* trigonal TiWC (P3m1, trigonal), Mg_Ti, 1 in 9: r²SCAN density of states within about 0.4 eV of the Fermi energy 0.396 states/eV per atom
* ordered TaSnSe₃.₅S₀.₅, sheet: r²SCAN mean NN distance 2.581 Å, vertical height h between the lowest and highest atoms 3.125 Å, unit-cell parameter a 7.323 Å, b 13.52 Å, avg. distance from S to its 3 NNs 2.558 Å, avg. distance from Se to its 3 NNs 2.681 Å
* ordered InBr₀.₅Cl₀.₅, sheet: BLYP (remark: doubtful) ionization potential (IP) 4.84 eV
* PbSnS2 (Amm2), (010) surface, 8.1 Å film: rVV10 (remark: doubtful: it includes the strain energy of another functional's geometry) surface energy σ 0.49 J/m2